We ran DFT (PBEsol) on the (10-10) face of As2MnSc6 (P-62m) (6.2 Å thin film) and found that its E_vac − EF is 3.11 eV.

We ran optB88-vdW on stannite Cu2CdGeSe4 (I-42m) and found that its computed gap between the highest occupied and lowest unoccupied levels is 0.000 eV.

When NiPt3Ta (C2/c) is calculated with EAM (force field), the minimum optical phonon frequency ω_min at the Γ point (imaginary modes negative) is 51.15 cm-1.

When BBrCl4Sc4 (C2/m) is calculated with PET-OMAD-S (machine-learned potential), the mean atomic volume is 20.6 A^3/atom.

We ran DFT (PBEsol) on the (100) face of RhTa (Pmma) (20.4 Å thin film) and found that its E_vac − EF is 4.52 eV.

When the (11-20) face of BiInTe2 (R3m) (8.8 Å thin film) is calculated with HISS, the ionisation energy is 4.88 eV.

When Y_Ta in baddeleyite-type NOTa (1/8 substitution) is calculated with DFT (PBEsol) (remark: doubtful: this method may have relaxed the cell to another structure than the given one), the energy of substitution is 2.46 eV.

We ran r2SCAN meta-GGA on Ag2PdPtRh2 (C2/m) and found that its mean bond length at the Pt site for 12-fold coordination is 2.772 Å and its mean bond length at the Pd site for 12-fold coordination is 2.768 Å.

We ran HSE06 hybrid DFT on LaSi4Zr7 (Imma) (well-separated dopants) and found that its near-Fermi-level density of states (DOS, window half-width ≈ 0.4 eV) is 0.558 states/eV per atom.

When N4Sc5 (R-3m) is calculated with DFT (PBEsol), the elastic tensor component C33 is 278.8 GPa, the elastic tensor component C44 is 63.14 GPa and the Poisson's ratio (Hill) is 0.239.

When the (110) surface of In3P2Sb (Cmc21) (4.2 Å film) is calculated with PET-OMAD-S (machine-learned potential), the surface energy per unit area is 0.46 J m-2.

We ran PET-MAD-S 1.6 (machine-learned potential) on the (100) face of F6MgRa2 (I4/mmm) (4.1 Å thin film) and found that its surface energy per unit area is 0.54 J m-2.